Simulation summary

Crystal, System, Theory, Remark, Binding energy Eb of the magnesium 2p3/2 level with respect to the vacuum level of the surface without adsorbates (calibrated to one measured line) [eV]
clean (100)-oriented MgO surface, "surface Mg atom (bonded to H and 5 O; level with the adsorbate-free surface's top heavy atom; one of 2 alike) beside intact adsorbed SiH3(NMe2), surface coverage 0.71 nm⁻²", r2SCAN ΔSCF on r2SCAN+rVV10 geometries, "its lab check passed, but had no case like this; its calibration, in a metal, may not carry over", 53.68